Calculated properties

[DFT (r2SCAN)] SiO₂ on fully strained Si₀.₇₅Ge₀.₂₅(001) (a∥ = a_Si), Si dangling bond (backed by two Si and one Ge, a centre of the Pb family) near the interface, 0.9 Å into the Si0.75Ge0.25 from interface 1, total charge 0, reaction: Si-F + H2O → Si-OH + HF (remark: one path at one site in one model; not checked against measurements): reverse barrier = 0.94 eV
[r2SCAN ΔSCF on r2SCAN+rVV10 geometries] hydroxylated wurtzite ZnO(0001) (5.6 bridging OH/nm²), I atom (bonded to Zn of the surface; accepting an H bond from O; one of 2 alike) of reacted SiH2I2 (split into SiH2 (on O) and 2 × I (on Zn)), coverage 0.92 per nm² (remark: not checked against measurements; the slab has an unscreened polarization field; other products may be lower): core-level I 3d5/2 binding-energy shift (relative to I bonded to Si in gaseous SiH2I2) = -4.12 eV, initial-state part of the I 3d5/2 shift (relative to I bonded to Si in gaseous SiH2I2) = -2.63 eV, final-state (screening) part of the I 3d5/2 shift (relative to I bonded to Si in gaseous SiH2I2) = -1.49 eV
[DFT (r2SCAN)] amorphous indium gallium zinc oxide with an atomic ratio of In:Ga:Zn = 2:1:3, In atom (bonded to 5 O; to 6 O without the defect; 2.25 Å from the defect) at an O vacancy (charge 0; the missing O was bonded to 1 In, 1 Ga and 1 Zn; nearest metals Ga at 1.7 Å, Zn at 1.7 Å, In at 2.2 Å, In at 3.0 Å and Zn at 3.3 Å) (remark: such values missed their lab check, which had only other elements; a learned potential made the glass): quadrupole coupling C_Q of ¹¹⁵In = 189 MHz, field-gradient asymmetry η = 0.88
[G0W0@ωB97X-D3(BJ)//ωB97X-D3(BJ)] gaseous CH2Ph, name: benzyl radical (remark: not checked against measurements): binding energy of occupied level 19 (counted from the highest, with levels of like energy grouped) = 24.2 eV, binding energy of occupied level 20 (counted from the highest, with levels of like energy grouped) = 26.6 eV
[HSE06+rVV10 on r2SCAN+rVV10 geometries] single Cd atom on free-standing monolayer 1H-WSe₂ with one Se of the top layer substituted by O, where it lands from above, in a periodic sheet of 81 atoms: highest filled level relative to the vacuum (on the atom's side) = -5.47 eV, lowest empty level relative to the vacuum (on the atom's side) = -3.61 eV
[binary-encounter-Bethe (BEB) theory on G0W0 levels//ωB97X-D3(BJ)] gaseous ZnEt(SiMe3), name: ethyl(trimethylsilyl)zinc (remark: not checked against measurements): total electron-impact ionization cross section at 10 eV = 0.433 Å², total electron-impact ionization cross section at 12 eV = 1.37 Å², total electron-impact ionization cross section at 15 eV = 3.90 Å², total electron-impact ionization cross section at 20 eV = 9.23 Å², total electron-impact ionization cross section at 30 eV = 16.5 Å², total electron-impact ionization cross section at 50 eV = 22.0 Å²
[DFT (r2SCAN)] C on O's site with added H near the interface of amorphous Al2O3 on β-Ga2O3(-201), 3.4 Å into the β-Ga2O3 from interface 1 (remark: one site in one model; a metastable level in HSE06; the same calculation in HSE06 missed its lab check): transition level above valence band of β-Ga2O3 (+2/+1) = 1.20 eV, transition level above valence band of β-Ga2O3 (+1/0) = 1.84 eV, transition level above valence band of β-Ga2O3 (0/-1) = 1.80 eV
[rev-vdW-DF2 on r2SCAN+rVV10 geometries] La₂Si₂O₇ with an amorphous structure, one H2O molecule, at one cell's bottleneck, in a ring of 2 La, 3 Si and 5 O atoms, centred 1.29 Å from the nearest atom of the undisturbed glass, closest contact H to O 1.82 Å (remark: not checked against measurements; a learned potential made the glass; bonds of the glass change; for the intact gas, which may also react with the glass; a lower path may be missing; counted from a lower form of the glass): barrier to diffusion (highest point of the easiest path through the glass, relative to the lowest site) = 2.18 eV
[LAK on r2SCAN geometries] amorphous indium gallium zinc oxide with an atomic ratio of In:Ga:Zn = 1:1:2, O atom (bonded to 1 In and 3 Zn at 1.94 to 2.15 Å), defect-free, quenched sample 8 (remark: such values missed their lab check; a learned potential made the glass): quadrupole coupling C_Q of ¹⁷O = 2.95 MHz
[HISS] O vacancy with 2 F atoms added near the interface between Al₂O₃ and In₀.₅Ga₀.₅As(110), 0.3 Å into the amorphous Al2O3 from interface 1, the upper (110) face of In0.5Ga0.5As against Al2O3 (remark: one site in one model; includes a wider rearrangement of the stack; not checked against measurements): passivation reaction energy (negative if exothermic) exchanging atoms with F2 molecules (Fermi level at mid-gap of In0.5Ga0.5As) = -8.39 eV, passivation reaction energy (negative if exothermic) from 2 HF, releasing H2 (Fermi level at mid-gap of In0.5Ga0.5As) = -2.31 eV
[hybrid DFT (HSE06)] extra carbon atom in an interstitial position near the SiO₂/SiC(11̄00) boundary (4H polytype), 0.9 Å into the 4H-SiC from interface 1, bonded to 3 C at charge +2, bonded to 3 C + 1 Si at charge -2 (remark: one site in one model; includes a wider rearrangement of the stack; the defect moves or rebonds away from this site; this method missed its lab check): vertical level above valence band of 4H-SiC (charge 0 to -1) = 3.44 eV, relaxation energy after the vertical transition (charge 0 to -1) = 0.50 eV, vertical level above valence band of 4H-SiC (charge -1 to 0) = 2.40 eV, relaxation energy after the vertical transition (charge -1 to 0) = 0.54 eV, mass-weighted displacement ΔQ between the charge states (0/-1) = 1.5 amu^½ Å
[B3LYP-D4/C-PCM with no outer waters] aqueous [Sr(NH2OH)(OH)(H2O)6]⁺, dodecahedral, singlet, ligand bound by 1 amine N, protonated at O on N; ligand, in any protonation state: hydroxylamine: highest harmonic wavenumber = 3854 cm-1